r²SCAN run on Au2NiPdSn6 (010) (#14), 6.4 Å thick film finished: average nearest-neighbor distance = 2.610 Å, height difference between the highest and lowest nuclei in the film = 5.216 Å, shortest interatomic distance = 2.512 Å
GGA-PBEsol run on Fe6Ge4Mg (10-11) (#166), 12.6 Å thick film finished: average nearest-neighbor distance = 2.392 Å, height difference between the highest and lowest nuclei in the film = 12.15 Å, shortest interatomic distance = 2.275 Å
r²SCAN run on BiGaTe2 (10-10) (#166), 5.1 Å thick film finished: average nearest-neighbor distance = 2.936 Å, height difference between the highest and lowest nuclei in the film = 4.398 Å, shortest interatomic distance = 2.850 Å
r²SCAN run on HfZrSn (P-62m), (10-10) surface, 13.3 Å film finished: average nearest-neighbor distance = 2.911 Å, height difference between the highest and lowest nuclei in the film = 11.60 Å, shortest interatomic distance = 2.811 Å
r²SCAN run on Ag8In2Mg (100) (#12), 7.2 Å thick film finished: average nearest-neighbor distance = 2.868 Å, height difference between the highest and lowest nuclei in the film = 6.439 Å, shortest interatomic distance = 2.842 Å
r²SCAN run on Co3Pt2Al (P4/mmm), (101) surface, 10.4 Å film finished: average nearest-neighbor distance = 2.479 Å, height difference between the highest and lowest nuclei in the film = 9.217 Å, shortest interatomic distance = 2.233 Å
r²SCAN run on AgBiSTe (100) (#129), 11.7 Å thick film finished: average nearest-neighbor distance = 2.677 Å, height difference between the highest and lowest nuclei in the film = 10.42 Å, shortest interatomic distance = 2.526 Å
GGA-PBEsol run on PbFCl-type CeOCl (P4/nmm), (100) surface, 4.0 Å film finished: average nearest-neighbor distance = 2.462 Å, height difference between the highest and lowest nuclei in the film = 3.147 Å, shortest interatomic distance = 2.241 Å
GGA-PBEsol run on GdOCl (P4/nmm), (100) surface, 9.7 Å film finished: average nearest-neighbor distance = 2.443 Å, height difference between the highest and lowest nuclei in the film = 7.883 Å, shortest interatomic distance = 2.152 Å
GGA-PBEsol run on HgSe (mercury selenide) (#59), (001) face, 19.2 Å thick film finished: average nearest-neighbor distance = 2.598 Å, height difference between the highest and lowest nuclei in the film = 15.07 Å, shortest interatomic distance = 2.452 Å
r²SCAN run on As2Ga2InSb (100) (#44), 4.2 Å thick film finished: average nearest-neighbor distance = 2.478 Å, height difference between the highest and lowest nuclei in the film = 2.999 Å, shortest interatomic distance = 2.397 Å
r²SCAN run on Ge2MoSi4Ta2 (001) (#5), 19.8 Å thick film finished: average nearest-neighbor distance = 2.546 Å, height difference between the highest and lowest nuclei in the film = 18.09 Å, shortest interatomic distance = 2.495 Å
HSE run on CaWO4 (calcium tungstate) (#141), (100) face, 3.7 Å thick film finished: average nearest-neighbor distance = 1.861 Å, height difference between the highest and lowest nuclei in the film = 2.675 Å, shortest interatomic distance = 1.754 Å
GGA-PBEsol run on Al7Ca3Mg2 (100) (#12), 9.2 Å thick film finished: average nearest-neighbor distance = 2.882 Å, height difference between the highest and lowest nuclei in the film = 8.059 Å, shortest interatomic distance = 2.740 Å
r²SCAN run on Ag2AuIn (10-10) (#164), 13.1 Å thick film finished: average nearest-neighbor distance = 2.850 Å, height difference between the highest and lowest nuclei in the film = 11.51 Å, shortest interatomic distance = 2.823 Å
HSE run on Cd3Se2Te (010) (#9), 7.6 Å thick film finished: average nearest-neighbor distance = 2.619 Å, height difference between the highest and lowest nuclei in the film = 6.040 Å, shortest interatomic distance = 2.545 Å
GGA-PBEsol run on Fr2Na3I5 (C2/m), (010) surface, 9.9 Å film finished: average nearest-neighbor distance = 3.183 Å, height difference between the highest and lowest nuclei in the film = 8.027 Å, shortest interatomic distance = 2.961 Å
r²SCAN run on half-Heusler RhSbTi (110), 10.7 Å thick film finished: average nearest-neighbor distance = 2.554 Å, height difference between the highest and lowest nuclei in the film = 9.067 Å, shortest interatomic distance = 2.404 Å
r²SCAN run on Cl6CsPbTl (11-20) (#149), 7.2 Å thick film finished: average nearest-neighbor distance = 2.639 Å, height difference between the highest and lowest nuclei in the film = 6.426 Å, shortest interatomic distance = 2.417 Å
HSE run on AuS2Tl (100) (#127), 7.4 Å thick film finished: average nearest-neighbor distance = 2.575 Å, height difference between the highest and lowest nuclei in the film = 5.977 Å, shortest interatomic distance = 2.346 Å
GGA-PBEsol run on Au3Ba4, (10-11)-oriented film, t ≈ 9 Å, outermost Ba atoms replaced with La finished: average nearest-neighbor distance = 3.100 Å, geometric thickness (center to center of the outermost atoms) = 8.267 Å, nearest-neighbour distance from a substitution site to the rest of the slab = 2.983 Å
r²SCAN run on CaYZn4 (100) (#71), 6.6 Å thick film finished: average nearest-neighbor distance = 2.681 Å, height difference between the highest and lowest nuclei in the film = 4.964 Å, shortest interatomic distance = 2.465 Å
r²SCAN run on ordered NbW0.2Mo0.8 (101) (#123), 12.5 Å thick film finished: average nearest-neighbor distance = 2.694 Å, height difference between the highest and lowest nuclei in the film = 11.73 Å, shortest interatomic distance = 2.564 Å
r²SCAN run on Hf5In2Nb (100) (#139), 6.5 Å thick film finished: average nearest-neighbor distance = 2.984 Å, height difference between the highest and lowest nuclei in the film = 4.765 Å, shortest interatomic distance = 2.817 Å